First-principles data

Compound	Space group	Theory	Result
Ta2Te3Se	P-6m2	r2SCAN+rVV10	tantalum 5d occupation number per atom 4.0; mean energy of the filled tantalum 5d states measured from the Fermi level -2.53 eV; tellurium 5s occupation number per atom 1.8; mean energy of the filled tellurium 5s states measured from the Fermi level -11.16 eV; tellurium 5p occupation number per atom 4.2; mean energy of the filled tellurium 5p states measured from the Fermi level -2.84 eV
ScNi5Si2	Immm	r²SCAN	stiffness coefficient c11 217 GPa; stiffness coefficient c12 125 GPa; stiffness coefficient c13 147 GPa; stiffness coefficient c22 341 GPa; stiffness coefficient c23 111 GPa; stiffness coefficient c33 269 GPa
CaSr2	I4/mmm	r²SCAN	volume-normalized absorption cross section of a small nanosphere in water (400–700 nm) 79 μm²/μm³; volume-normalized absorption cross section of a small nanosphere in water (700–1350 nm) 7.0 μm²/μm³
Al4Y3La	P4/mmm	r²SCAN	magnitude of e²qQ/h at the Al site 0.442 MHz; frequency of the uppermost Al NQR line 0.126 MHz